DFT results

DFT (LDA) predicts that CPbSeSn (P3m1, no. 156) has a volume of 23.1 Å³ per atom.

DFT-PBE predicts that NbW₄MoC₆ (niobium tungsten molybdenum carbide) (P-6m2, no. 187) (-3% biaxial strain in the (0001) plane) has a density of states within about 0.4 eV of the Fermi level of 0.246 states/eV per atom.